Computed values

Q: What does PET-OMAD-S (machine-learned potential) give for the (110) surface of MoReS2Te2 (Imm2) (15.0 Å film)?
A: The surface energy is 0.59 J/m2.

Q: What does MACE-MPA-0 (machine-learned potential) give for the (11-20) surface of layered LiTiO2 (R-3m) (4.3 Å film)?
A: The surface energy is 1.42 J/m2.

Q: What does GGA-PBEsol give for a (1 0 0)-oriented surface of CoNiCu (C2/m) (18.3 Å slab)?
A: The surface energy is 2.60 J/m2.

Task: estimate the r²SCAN result for a (11-20)-oriented surface of PbCdSSe (P3m1) (8.1 Å slab).
Answer: surface energy 0.33 J/m2

Q: What does r²SCAN give for a (11-20)-oriented surface of InN (indium mononitride) (5.4 Å slab)?
A: The surface energy is 1.57 J/m2.

Task: estimate the MACE-MPA-0 (machine-learned potential) result for the (001) surface of rock-salt ZrN (Fm-3m) (4.6 Å film).
Answer: surface energy 1.34 J/m2

Task: estimate the GGA-PBE result for a (0 1 0)-oriented surface of Ge3SSeTe (Cm) (6.0 Å slab).
Answer: surface energy 0.27 J/m2

Q: What does r²SCAN give for a (0 0 1)-oriented surface of CoP2 (cobalt diphosphide) (P2_1/c) (10.2 Å slab)?
A: The surface energy is 1.38 J/m2.

Q: What does MACE-MPA-0+D3(BJ) (machine-learned potential) give for a (0 0 1)-oriented surface of NaLuO2 (I4_1/amd) (7.5 Å slab)?
A: The surface energy is 1.27 J/m2.

Task: estimate the MACE-MPA-0 (machine-learned potential) result for a (11-20)-oriented surface of TiMoN2 (P-6m2) (7.1 Å slab).
Answer: surface energy 2.16 J/m2

Q: What does WC give for a (1 0 0)-oriented surface of B19 MoPt (11.2 Å slab) (remark: doubtful: it includes the strain energy of another functional's geometry)?
A: The surface energy is 2.62 J/m2.

Task: estimate the GGA-PBE result for the (010) surface of RhSi (P21/c) (9.2 Å film).
Answer: surface energy 1.70 J/m2